DFT results

compound & symmetry & system & theory & remark & result \\
\hline
ordered Sn0.5Si0.5O2 & #141 & neutral Sn vacancy defect, 36-atom cell & HSEsol & - & computed energy gap between occupied and unoccupied states 0.000 eV \\
MnFeV2O7 & C2 & - & HSE06 & - & computed energy gap between occupied and unoccupied states 1.012 eV; maximum spin magnetic moment on a single atom 4.076 Bohr magnetons \\
GaIn2AsSb2 & #44 & Cd replacing In, 25% Cd & PBEsol & - & computed energy gap between occupied and unoccupied states 0.000 eV \\
NiNa2O2 & #71 & neutral Ni vacancy defect, 35-atom cell & HSEsol & - & computed energy gap between occupied and unoccupied states 1.582 eV; net spin magnetisation per cell 2 Bohr magnetons; maximum spin magnetic moment on a single atom 0.770 Bohr magnetons \\
MoPO5 & #85 & neutral antisite P on the Mo sublattice, 28-atom cell & HSE06 & - & computed energy gap between occupied and unoccupied states 2.579 eV; net spin magnetisation per cell 3 Bohr magnetons; maximum spin magnetic moment on a single atom 0.924 Bohr magnetons \\
HgAg5SbO6 & #163 & neutral Ag vacancy defect (3-fold site), 26-atom cell & PBE & - & computed energy gap between occupied and unoccupied states 0.000 eV; computed widest band gap in the vicinity of the Fermi level 0.222 eV \\
ordered Sn0.25Si0.25Ge0.5 & #6 & In replacing Si (site 1 of 3), 1 in 6 & LDA & - & computed energy gap between occupied and unoccupied states 0.000 eV \\
Ga3In3As5Sb & #6 & Mg replacing Ga (site 2 of 3), 1 in 6 & AM05 & - & computed energy gap between occupied and unoccupied states 0.000 eV \\
Sn3Ge5Si4 & P3m1 & - & WC & - & computed energy gap between occupied and unoccupied states 0.000 eV \\
ordered W0.5Mo0.5Se2 & #164 & Nb replacing W, 25% Nb & vdW-DF-cx & - & computed energy gap between occupied and unoccupied states 0.000 eV \\
SiGe & Cm & neutral Ge vacancy (site 5 of 6), 36-atom cell & WC & - & computed energy gap between occupied and unoccupied states 0.000 eV \\
SnGe2SSe2 & #156 & Bi replacing S, 1 in 4 & AM05 & - & computed energy gap between occupied and unoccupied states 0.000 eV \\
Ge5Si3 & P3m1 & neutral Ge vacancy (site 5 of 5), 32-atom cell & HSEsol & doubtful: the moment doesn't fit the electron count, so bands are partly filled on this k-mesh & computed energy gap between occupied and unoccupied states 0.000 eV; net spin magnetisation per cell 0.500 Bohr magnetons; maximum spin magnetic moment on a single atom 0.089 Bohr magnetons \\
shandite SnInCo3S2 & - & neutral antisite S on the In sublattice, 28-atom cell & PBE & doubtful: the moment doesn't fit the electron count, so bands are partly filled on this k-mesh & computed energy gap between occupied and unoccupied states 0.000 eV \\
VNbO5 & #9 & Cl replacing O (site 5 of 5), 1 in 20 & HSE06+D3(BJ) & - & computed energy gap between occupied and unoccupied states 2.196 eV; net spin magnetisation per cell 1 Bohr magnetons; maximum spin magnetic moment on a single atom 0.657 Bohr magnetons \\
ordered In0.5Ga0.5Se0.75Te0.25 & #1 & neutral antisite In on the Ga sublattice (next to 1 Ga and 3 Se), under +1% of biaxial strain in the (100) plane (on the ordered crystal's own axes), 32-atom cell & rev-vdW-DF2 & - & computed energy gap between occupied and unoccupied states 0.152 eV \\
In6N5As & R3 & - & PBEsol & - & computed energy gap between occupied and unoccupied states 0.000 eV \\
ordered GaAs0.8Sb0.2 & #8 & - & revPBE+D3(BJ) & - & computed energy gap between occupied and unoccupied states 0.016 eV \\
Al6O & R-3m & - & PBE+D3(BJ) & - & computed energy gap between occupied and unoccupied states 0.000 eV \\
zinc-blende InSb & #216 & neutral antisite Sb on the In sublattice, 32-atom cell & PBE & doubtful: the moment doesn't fit the electron count, so bands are partly filled on this k-mesh & computed energy gap between occupied and unoccupied states 0.000 eV \\
Zn5CdO6 & #156 & In replacing Zn (site 2 of 5), 20% In & HSEsol & - & computed energy gap between occupied and unoccupied states 0.000 eV \\
ordered AlP0.5As0.5 & #8 & Sn replacing As (site 3 of 3), 16.7% Sn & PBEsol & - & computed energy gap between occupied and unoccupied states 0.000 eV \\
MnNaAs & #129 & neutral antisite As on the Mn sublattice, 24-atom cell & PBE & - & computed energy gap between occupied and unoccupied states 0.000 eV \\
2H-WS2 & #194 & neutral interstitial W, 24-atom cell & r2SCAN+rVV10 & - & computed energy gap between occupied and unoccupied states 0.000 eV \\